Calculated properties

compound; symmetry; case; method; result
Fe2Ge3La2Si; Cm; -; r²SCAN; "density 6.982 g/cm³; mean distance to the nearest neighbour 2.502 Å; lattice constant a 8.869 Å; lattice constant b 8.480 Å; lattice constant c 8.379 Å; β of the conventional cell 106.4 °"
N2NbTa; Pmma; -; HSE06; volume 10.5 Å³/atom
B7NP6; I-4m2; -; r²SCAN; volume 10.8 Å³/atom
Co3FeMnNi3; Cccm; ε_biax = +2% in the (001) plane; r²SCAN; "longest distance from Fe to its first shell of neighbours 2.546 Å; strain normal to the (001) plane -3.161 %"
Ca6Cd2N; Fm-3m; ε_biax = -0.5% in the (111) plane; r²SCAN; calculated band gap 0.00 eV
Mn2PdAuSb2; P-4m2; -; HSE06; calculated band gap 0.00 eV
CrNi6W; Pmm2; +1% uniaxial deformation along [010]; PBEsol; net magnetic moment 0.00 μB/atom
Ga2GeIn2Se6Sn; Amm2; ε_biax = +1.5% in the (001) plane; CHGNet 0.3.0 (machine-learned potential); volume 25.7 Å³/atom